{"compound": "ordered W0.25Mo0.75B", "space_group": "Amm2, orthorhombic", "method": "r2SCAN", "ε″ (interband, 0.5 eV)": 41, "ε″ (interband, 0.75 eV)": 38, "ε″ (interband, 1 eV)": 39, "ε″ (interband, 1.25 eV)": 29, "ε″ (interband, 1.5 eV)": 41, "ε″ (interband, 2 eV)": 19}
{"compound": "Ge3As2P", "space_group": "C2/m, monoclinic", "method": "r2SCAN+rVV10", "B/G": 1.33, "compressional wave velocity [km/s]": 3.74, "transverse acoustic velocity [km/s]": 2.29, "average speed of sound [km/s]": 2.53, "θ_Debye [K]": 265, "minimum lattice thermal conductivity [W/m·K]": 0.57}
{"compound": "BiIn2AlS6", "space_group": "C2/c, monoclinic", "method": "r2SCAN+rVV10", "11 component of the elastic stiffness tensor in Voigt notation [GPa]": 64.3, "12 component of the elastic stiffness tensor in Voigt notation [GPa]": 22.3, "13 component of the elastic stiffness tensor in Voigt notation [GPa]": 22.8, "22 component of the elastic stiffness tensor in Voigt notation [GPa]": 49.5, "23 component of the elastic stiffness tensor in Voigt notation [GPa]": 31.9, "33 component of the elastic stiffness tensor in Voigt notation [GPa]": 60.9}
{"compound": "Ti4RuIr3", "space_group": "Fmmm, orthorhombic", "system": "99Ru Mössbauer resonance", "method": "r2SCAN", "δ(Ru) relative to metallic Ru [mm/s]": -0.03, "eQV_zz(Ru) [mm/s]": 0.42, "principal EFG component Vzz at the Ru site [×10²¹ V/m²]": 5.39, "Ru-site field-gradient asymmetry parameter": 0.34}
{"compound": "langasite-type Ba3Ga3TaSi2O14", "method": "r2SCAN", "mn* parallel to the (001) plane [m₀]": 1.1, "electron mass parallel to the c-axis [m₀]": 0.41}
{"compound": "Ag5Te3", "space_group": "I4/mcm, tetragonal", "method": "r2SCAN+rVV10", "formation energy from the elements [eV/atom]": -0.01}
{"compound": "YCrW2O8", "space_group": "P2/c, monoclinic", "method": "r2SCAN+U", "B/G": 2.63, "compressional wave velocity [km/s]": 5.99, "transverse acoustic velocity [km/s]": 3.01, "average speed of sound [km/s]": 3.37, "θ_Debye [K]": 442, "minimum lattice thermal conductivity [W/m·K]": 1.3}
{"compound": "Cs2CdCrS4", "space_group": "Fddd, orthorhombic", "method": "r2SCAN+rVV10", "conduction-band effective mass [m₀]": 3.20}
{"compound": "Ca4PdN", "space_group": "C2/c", "method": "r2SCAN", "orbital-resolved DOS at EF for Ca 3d (eV⁻¹ per Ca atom)": 0.30, "orbital-resolved DOS at EF for Pd 4d (eV⁻¹ per Pd atom)": 0.054, "orbital-resolved DOS at EF for N 2p (eV⁻¹ per N atom)": 0.14}
{"compound": "Ba2HfTe2S2", "space_group": "I4/mmm, tetragonal", "method": "r2SCAN+rVV10", "NN Hf–S separation [angstrom]": 2.50, "NN Hf–Te separation [angstrom]": 2.91, "NN Ba–S separation [angstrom]": 3.38}
{"compound": "ScZrRuCu", "space_group": "P4mm", "system": "99Ru Mössbauer spectrum", "method": "r2SCAN", "δ(Ru) relative to metallic Ru [mm/s]": 0.00, "eQV_zz(Ru) [mm/s]": 0.25, "principal EFG component Vzz at the Ru site [×10²¹ V/m²]": 3.23, "Ru-site field-gradient asymmetry parameter": 0.00}
{"compound": "YMgFe4", "space_group": "F-43m, cubic", "method": "r2SCAN", "volume per atom [Å³ per atom]": 15.7}